DFT results

## PdNi [P-6m2]
PET-OMat-S (machine-learned potential) results
energy of formation: 0.08 eV per atom

## SnTiS2Se2 [C2/m]
PBE+D3(BJ) results
energy of formation: -0.79 eV per atom

## ordered Hf0.5Zr0.5N [P-6m2]
DFT-PBE results
remark: doubtful: it includes the strain energy of another functional's geometry
energy of formation: -1.87 eV per atom

## ordered Cd0.5Hg0.5SbS2Cl [Pmn2_1]
DFT-PBEsol results
remark: doubtful: it includes the strain energy of another functional's geometry
energy of formation: -0.52 eV per atom